Simulation summary

crystal	system	functional	remark	result
gas-phase reaction Pd(Me-amd)2 + H2O → Pd(OH)(Me-amd) + HMe-amd	Me-amd: N,N'-dimethylacetamidinato	CCSD(T)//PBE0-D3(BJ)	not checked against measurements	enthalpy change of the reaction at 298 K 147.9 kJ mol⁻¹
gas-phase reaction NbCl5 + H2O → NbCl4(OH) + HCl	-	ωB97M(2)//PBE0-D3(BJ)	not checked against measurements	enthalpy change of the reaction at 298 K -3.2 kJ mol⁻¹
gas-phase reaction Si(OCH3)3(CH2CH2CH3) + cyclo[OSiH2OSiH2OSiH2OSiH2] → Si(OCH3)2(CH2CH2CH3)(OSiH2OSiH2OSiH2OSiH2OCH3)	second reactant: a molecular model of a siloxane ring of four Si; surface modeled: silica	PW6B95-D3(BJ)//ωB97X-D3(BJ)	not checked against measurements	ΔH of reaction at 298 K -43.1 kJ mol⁻¹
gas-phase reaction SbH2Me → SbH + CH4	-	CCSD(T)//PBE0-D3(BJ)	not checked against measurements	enthalpy change of the reaction at 298 K 57.5 kJ mol⁻¹
gas-phase reaction Ti(N(CH3)2)2Cl2 → TiH(N(CH3)2)Cl2 + CH3NCH2	-	RPBE//PBE0-D3(BJ)	not checked against measurements	molar reaction enthalpy at 298 K 178.4 kJ mol⁻¹
abstraction RuCl2(CO)3(g) + H(g) → RuCl(CO)3(g) + HCl(g)	-	ωB97M-V//ωB97X-D3(BJ)	this method missed its lab check on transition metals' reaction enthalpies	ΔH of reaction at 298 K -146.9 kJ mol⁻¹; ΔG of reaction at 100 °C and 1 bar -164.0 kJ mol⁻¹; ΔG of reaction at 200 °C and 1 bar -168.4 kJ mol⁻¹; ΔG of reaction at 300 °C and 1 bar -172.4 kJ mol⁻¹; ΔG of reaction at 400 °C and 1 bar -176.3 kJ mol⁻¹
gas-phase reaction SnH3(CF3) → SnH2 + CHF3	-	ωB97M-V//PBE0-D3(BJ)	not checked against measurements	enthalpy change of the reaction at 298 K 40.9 kJ mol⁻¹; reaction Gibbs free energy at 298 K and 1 bar -3 kJ mol⁻¹; reaction Gibbs free energy at 500 K and 1 bar -34 kJ mol⁻¹; reaction Gibbs free energy at 700 K and 1 bar -62 kJ mol⁻¹
the gas-phase reaction MoOF4 + Si(OH)(OSiH3)3 → Mo(OSi(OSiH3)3)(OH)F4	second reactant: a molecular model of a lone silanol; surface modeled: silica	PW6B95-D3(BJ)//ωB97X-D3(BJ)	not checked against measurements	ΔH of reaction at 298 K 2.0 kJ mol⁻¹